According to one-shot HSE06 on r2SCAN+rVV10 orbitals and geometries, a substrate-free Hf0.5Zr0.5O2 film 6 cation layers thick, cut parallel to the (010) plane of the monoclinic P21/c crystal (alternating Hf and Zr planes, 1 HCl adsorbed per 27 Å² cell on each surface) (remark: not checked against measurements; sensitive to the arrangement of H) has an ionisation potential shift relative to the clean slab (measured from the bulk valence band maximum, averaged over the two faces) of 0.19 eV.